Task: estimate the harmonic transition-state theory on optB88-vdW//rev-vdW-DF2 result for (CH₃)₂NNH₂* dissociation to CH₃N(CH₂)NH₂* + H* on F/Ru(0001) with 11.8 F atoms/nm² (1.02 nm² cell) (remark: the same calculation in rev-vdW-DF2 missed its lab check on clean surfaces' barriers; the barrier may be too high, as the path starts above the reactants' lowest state; may be too fast, as any rise to the separated fragments isn't counted).
Answer: log10 of the forward rate constant in s⁻¹ (200 °C) 1.8, log10 of the forward rate constant in s⁻¹ (300 °C) 3.6 and log10 of the forward rate constant in s⁻¹ (400 °C) 4.8

Task: estimate the harmonic transition-state theory on r2SCAN+rVV10//rev-vdW-DF2 result for CHCHCCO* → CHCHC* + CO* on Ir(100) (remark: the same calculation in rev-vdW-DF2 missed its lab check on barriers).
Answer: log10 of the forward rate constant in s⁻¹ (200 °C) 9.2, log10 of the forward rate constant in s⁻¹ (300 °C) 10.0, log10 of the forward rate constant in s⁻¹ (400 °C) 10.5 and log10 of the backward rate constant in s⁻¹ (300 °C, per site at unit coverages) 2.4

Task: estimate the harmonic transition-state theory on optB88-vdW//rev-vdW-DF2 result for the reaction Ni(Me-amd)2* → Ni(Me-amd)* + Me-amd* on Al/Ni-terminated NiAl(110) precovered with 11.0 H per nm² (1.64 nm² cell, Me-amd: N,N'-dimethylacetamidinate) (remark: the same calculation in rev-vdW-DF2 missed its lab check on clean surfaces' barriers; the barrier may be far too high, as the path may not begin at the reactant's lowest pose; may be too fast, as any rise to the separated fragments isn't counted).
Answer: log10 of the forward rate constant in s⁻¹ (200 °C) 0.1, log10 of the forward rate constant in s⁻¹ (300 °C) 2.5, log10 of the forward rate constant in s⁻¹ (400 °C) 4.2 and log10 of the reaction probability per collision from the gas (300 °C, if the layer doesn't block it) 0.0

Q: What does harmonic transition-state theory on optB88-vdW//rev-vdW-DF2 give for the reaction Zr(cyclo[CCHCHCHCH])* → Zr* + cyclo[CCHCHCHCH]* on Al-terminated D023-ZrAl3(110) (remark: the same calculation in rev-vdW-DF2 missed its lab check on barriers)?
A: The log10 of the forward rate constant in s⁻¹ (200 °C) is -10.5, the log10 of the forward rate constant in s⁻¹ (300 °C) is -6.3, the log10 of the forward rate constant in s⁻¹ (400 °C) is -3.4 and the log10 of the backward rate constant in s⁻¹ (300 °C, per site at unit coverages) is 7.0.

Task: estimate the harmonic transition-state theory on r2SCAN+rVV10//rev-vdW-DF2 result for SiH₃N(CH₃)₂* → N(CH₃)₂* + SiH₃* on Mo(111) (remark: the same calculation in rev-vdW-DF2 missed its lab check on barriers; it probably has a faster way to split; no saddle was found on the path).
Answer: log10 of the forward rate constant in s⁻¹ (200 °C) 11.7, log10 of the forward rate constant in s⁻¹ (300 °C) 11.9, log10 of the forward rate constant in s⁻¹ (400 °C) 12.1, log10 of the backward rate constant in s⁻¹ (300 °C, per site at unit coverages) -3.1 and log10 of the reaction probability per collision from the gas (300 °C) 0.0

Task: estimate the harmonic transition-state theory on r2SCAN+rVV10//rev-vdW-DF2 result for the reaction SiH3Cl* → SiH3* + Cl* on Ru/Si-terminated CsCl-type RuSi(110) precovered with 7.2 Cl per nm² (0.97 nm² cell) (remark: the same calculation in rev-vdW-DF2 missed its lab check on clean surfaces' barriers; the layer rearranges into a higher form than its reference, and a lower one may exist; the saddle has no imaginary mode on a rigid slab; the surface itself rearranges).
Answer: log10 of the forward rate constant in s⁻¹ (200 °C) 0.9, log10 of the forward rate constant in s⁻¹ (300 °C) 3.0 and log10 of the forward rate constant in s⁻¹ (400 °C) 4.4

Task: estimate the harmonic transition-state theory on rev-vdW-DF2 result for the decomposition of chemisorbed or physisorbed CH₃CH to surface-bound CH₂CH and H on Al/Ru-terminated RuAl(110) (remark: this method missed its lab check on barriers).
Answer: log10 of the forward rate constant in s⁻¹ (200 °C) 12.4, log10 of the forward rate constant in s⁻¹ (300 °C) 12.6, log10 of the forward rate constant in s⁻¹ (400 °C) 12.7 and log10 of the backward rate constant in s⁻¹ (300 °C, per site at unit coverages) 8.6

Task: estimate the harmonic transition-state theory on r2SCAN+rVV10//rev-vdW-DF2 result for loss of one H atom from adsorbed CH₃NH₂ to the surface, forming CH₂NH₂* and H*, on Al-terminated Ni₂Al₃(10-11) (remark: the same calculation in rev-vdW-DF2 missed its lab check on barriers).
Answer: log10 of the forward rate constant in s⁻¹ (200 °C) -1.0, log10 of the forward rate constant in s⁻¹ (300 °C) 1.2, log10 of the forward rate constant in s⁻¹ (400 °C) 2.8, log10 of the backward rate constant in s⁻¹ (300 °C, per site at unit coverages) -3.6 and log10 of the reaction probability per collision from the gas (300 °C) -3.6

Task: estimate the harmonic transition-state theory on RPBE//rev-vdW-DF2 result for the reaction TaBr5* → TaBr4* + Br* on Si-terminated TaSi2(10-12) precovered with 6.5 I per nm² (1.53 nm² cell) (remark: the surface itself rearranges; an adsorbed state may be short-lived; the layer rearranges into a higher form than its reference, and a lower one may exist; the search may have missed a lower arrangement of the layer; only an estimate, as no saddle converged; may be too fast, as any rise to the separated fragments isn't counted; the reactant is unbound in this method, so this means little).
Answer: log10 of the forward rate constant in s⁻¹ (200 °C) -6.8, log10 of the forward rate constant in s⁻¹ (300 °C) -3.4 and log10 of the forward rate constant in s⁻¹ (400 °C) -1.0

Task: estimate the harmonic transition-state theory on RPBE//rev-vdW-DF2 result for the reaction AlH3(N(CH3)3)* → AlH3* + N(CH3)3* on Al-terminated θ-CuAl2(001) precovered with 2.2 hfac per nm² (1.83 nm² cell, hfac: hexafluoroacetylacetonate) (remark: the surface itself rearranges; the layer rearranges into a lower form than its reference; the layer has a lower arrangement that the search missed; counts from the reactant's rearranged layer; the search may have missed a lower arrangement of the layer; no saddle, and the path may rise further; may be too fast, as any rise to the separated fragments isn't counted).
Answer: log10 of the forward rate constant in s⁻¹ (200 °C) 12.6, log10 of the forward rate constant in s⁻¹ (300 °C) 13.0 and log10 of the forward rate constant in s⁻¹ (400 °C) 13.1

Task: estimate the harmonic transition-state theory on r2SCAN+rVV10//rev-vdW-DF2 result for the reaction RhCp(CO)2* → Rh(CO)2* + (Cp)* on Rh(211) precovered with 7.9 NH per nm² (1.78 nm² cell) (remark: the same calculation in rev-vdW-DF2 missed its lab check on clean surfaces' barriers; an adsorbate's ring lies on the surface, and has nearly left its metal; the slab's lower magnetic state isn't used; may be too fast, as any rise to the separated fragments isn't counted).
Answer: log10 of the forward rate constant in s⁻¹ (200 °C) -0.4, log10 of the forward rate constant in s⁻¹ (300 °C) 1.9 and log10 of the forward rate constant in s⁻¹ (400 °C) 3.6

Q: What does harmonic transition-state theory on RPBE//rev-vdW-DF2 give for the reaction Co(iPr-amd)* → Co(CH3CH(CH3)NC(CH2)NCH(CH3)CH3)* + H* on Co/Si-terminated CoSi2(110) (iPr-amd: N,N'-diisopropylacetamidinate) (remark: a much lower path may exist)?
A: The log10 of the forward rate constant in s⁻¹ (200 °C) is -7.4, the log10 of the forward rate constant in s⁻¹ (300 °C) is -4.0, the log10 of the forward rate constant in s⁻¹ (400 °C) is -1.6 and the log10 of the backward rate constant in s⁻¹ (300 °C, per site at unit coverages) is 3.6.

Q: What does harmonic transition-state theory on r2SCAN+rVV10//rev-vdW-DF2 give for SiH₂I₂* → SiH₂I* + I* on Si-terminated C54-TiSi₂(111) (8.8 preadsorbed Si/nm²) (1.36 nm² cell) (remark: the same calculation in rev-vdW-DF2 missed its lab check on clean surfaces' barriers)?
A: The log10 of the forward rate constant in s⁻¹ (200 °C) is 7.5, the log10 of the forward rate constant in s⁻¹ (300 °C) is 8.4, the log10 of the forward rate constant in s⁻¹ (400 °C) is 9.0, the log10 of the backward rate constant in s⁻¹ (300 °C, per site at unit coverages) is 1.5 and the log10 of the reaction probability per collision from the gas (300 °C) is -4.1.

Task: estimate the harmonic transition-state theory on optB88-vdW//rev-vdW-DF2 result for the reaction Hf(CH3O)(MeCp)2(CH3)* + H* → Hf(CH3O)(MeCp)2* + CH4* on Hf/N-terminated HfN(100) (remark: the same calculation in rev-vdW-DF2 missed its lab check on barriers; the barrier may be far too high, as the path may not begin at the reactant's lowest pose).
Answer: log10 of the forward rate constant in s⁻¹ (200 °C, per site at unit coverages) -14.6, log10 of the forward rate constant in s⁻¹ (300 °C, per site at unit coverages) -10.0, log10 of the forward rate constant in s⁻¹ (400 °C, per site at unit coverages) -6.8 and log10 of the backward rate constant in s⁻¹ (300 °C, per site at unit coverages) -7.8

Task: estimate the harmonic transition-state theory on r2SCAN+rVV10//rev-vdW-DF2 result for the reaction Ni(CH2CHCH2)(Cp)* → Ni(Cp)* + CH2CHCH2* on Ni-terminated δ-Ni2Si(100) (axes b < a < c) precovered with 22.9 Ni per nm² (1.05 nm² cell) (remark: the same calculation in rev-vdW-DF2 missed its lab check on clean surfaces' barriers; may include the slab's own magnetism; an adsorbate's ring lies on the surface, and has nearly left its metal; an adsorbed state may be short-lived; the barrier may be too high, as the path starts above the reactants' lowest state; the program warned about an electronic state; no saddle was found on the path; may be too fast, as any rise to the separated fragments isn't counted).
Answer: log10 of the forward rate constant in s⁻¹ (200 °C) 8.9, log10 of the forward rate constant in s⁻¹ (300 °C) 9.8 and log10 of the forward rate constant in s⁻¹ (400 °C) 10.4

Q: What does harmonic transition-state theory on RPBE//rev-vdW-DF2 give for the ZrBr* → Zr* + Br* step on ZrSi₂(021) terminated by Si (axes c < a < b)?
A: The log10 of the forward rate constant in s⁻¹ (200 °C) is -2.8, the log10 of the forward rate constant in s⁻¹ (300 °C) is -0.1, the log10 of the forward rate constant in s⁻¹ (400 °C) is 1.7 and the log10 of the backward rate constant in s⁻¹ (300 °C, per site at unit coverages) is 7.3.

Q: What does harmonic transition-state theory on RPBE//rev-vdW-DF2 give for the reaction SiC(CH3)(NCH3)2* → Me-amd* + Si* on Ni(111) (Me-amd: N,N'-dimethylacetamidinate) (remark: the saddle has no imaginary mode on a rigid slab)?
A: The log10 of the forward rate constant in s⁻¹ (200 °C) is 11.1, the log10 of the forward rate constant in s⁻¹ (300 °C) is 11.4, the log10 of the forward rate constant in s⁻¹ (400 °C) is 11.6 and the log10 of the backward rate constant in s⁻¹ (300 °C, per site at unit coverages) is -4.8.

Task: estimate the harmonic transition-state theory on rev-vdW-DF2 result for the reaction AlCl3* → AlCl2* + Cl* on Al-terminated Al3Ti(110) precovered with 8.6 Br per nm² (1.4 nm² cell) (remark: this method missed its lab check on clean surfaces' barriers; the surface itself rearranges; the layer has a lower arrangement that the search missed; the layer rearranges into a higher form than its reference, and a lower one may exist; may include a further rebuilding of the surface; only an estimate, as no saddle converged; may be too fast, as any rise to the separated fragments isn't counted).
Answer: log10 of the forward rate constant in s⁻¹ (200 °C) 0.2, log10 of the forward rate constant in s⁻¹ (300 °C) 2.2 and log10 of the forward rate constant in s⁻¹ (400 °C) 3.6

Q: What does harmonic transition-state theory on rev-vdW-DF2 give for Si₃H₈(ads) → SiH₃SiH₂(ads) + SiH₃(ads) on Si-terminated MoSi₂(112) (tetragonal phase) precovered with 9.7×10¹⁴ CO per cm² (1.24 nm² cell) (remark: this method missed its lab check on clean surfaces' barriers; the surface itself rearranges; the layer rearranges into a lower form than its reference; the layer has a lower arrangement that the search missed; counts from the reactant's rearranged layer; may include a further rebuilding of the surface; only an estimate, as no saddle converged)?
A: The log10 of the forward rate constant in s⁻¹ (200 °C) is -15.8, the log10 of the forward rate constant in s⁻¹ (300 °C) is -10.4 and the log10 of the forward rate constant in s⁻¹ (400 °C) is -6.7.